Simulation summary

With HSE12s, we obtain for intermetallic Au3In in Pmmn (biaxially strained by +1.5% in the (001) plane) an average DOS within approximately ±0.2 eV of the Fermi level of 0.275 states/eV per atom and an average in-plane stress (tensile positive) of 1.984 GPa.

With GGA-PBEsol, we obtain for Mg5Se3Te2 in R3m a c13 of 28.79 GPa, a c33 of 68.91 GPa, a c44 of 11.26 GPa, a ν (Hill average) of 0.355, a longitudinal wave speed cL in a polycrystal of 4.117 km s⁻¹ and a vt (polycrystal) of 1.951 km s⁻¹.

With GGA-PBEsol, we obtain for the magnesium mercury selenide Mg3Hg2Se5 in R3m (remark: without LO-TO splitting) a maximum zone-center phonon frequency (no LO-TO splitting) of 304 1/cm.

Calculations on the cesium nickel hydride CsNiH in Cmcm with HSE (remark: doubtful) yield a calculated energy band gap of 0.6 eV.